DFT results

formula	space group	system	method	distance from Al to O (the 2 nearest O) [Å]	stretching force constant between Al and O (the 2 nearest O) [eV/Å²]	distance from Al to O (the 3rd to 6th nearest O) [Å]	stretching force constant between Al and O (the 3rd to 6th nearest O) [eV/Å²]
rutile germanium oxide	P42/mnm	Al_{i} center, net charge +3 e	r²SCAN	1.75	16.8	1.93	2.7